amorphous aluminum strontium silicon lanthanum oxide (Al<sub>0.55</sub>Sr<sub>0.21</sub>Si<sub>0.15</sub>La<sub>0.09</sub>O<sub>1.47</sub>) was studied in DFT (r2SCAN) (remark: a learned potential made the glass), where its calculated energy gap including band tails equals 4.16 eV.
Within r2SCAN with HSE06's shift, a-Sb-Se-Ge (34 at.% Se and 13 at.% Ge, balance Sb) (remark: a learned potential made the glass; this method failed a lab check: Tauc gap, between like materials) is found to have a calculated E<sub>g</sub> (Tauc) of 0.319 eV.
a-Te-Sb-Ge (39 at.% Sb and 21 at.% Ge, balance Te) was studied in r2SCAN+rVV10 (remark: a learned potential made the glass), where its density ρ equals 5.790 g cm⁻³, its tensile modulus equals 26.8 GPa, its mean coordination number equals 2.93, its average bond distance equals 2.797 angstrom and its formation energy relative to the pure elements equals 0.0706 eV atom⁻¹.
amorphous silicon aluminum oxide (Si<sub>0.83</sub>Al<sub>0.17</sub>O<sub>1.915</sub>) was studied in r2SCAN+rVV10 (remark: a learned potential made the glass), where its density ρ equals 2.295 g cm⁻³, its tensile modulus equals 70.7 GPa, its ⟨CN_cation⟩ equals 4.00, its average bond distance equals 1.639 angstrom and its formation energy relative to the pure elements equals -2.97 eV atom⁻¹.